DFT results

Si: silicon with 2 Cu and 1 H added, in charge state −1, structure 42ad94 by PBEsol → energy relative to the initial configuration -0.02 eV